Q: What does r2SCAN+rVV10 give for I(Se) in orthorhombic GeSe (remark: this charge state isn't settled)?
A: The net atomic charge of I from Bader analysis, defect charge state -1 is -0.40 e.